Calculated properties

1. monoclinic HfO2 (P21/c), Sc on Hf's site next to interstitial Li, charge +1, spin 1/2, about C1 symmetry, nucleus: O with 3 Hf at 2.04 to 2.16 Å, 2.73 Å from the atom with the most spin: r2SCAN on HSE06 geometries (remark: the sign means little, as η is near 1) quadrupole coupling eQVzz/h of ¹⁷O 1.15 MHz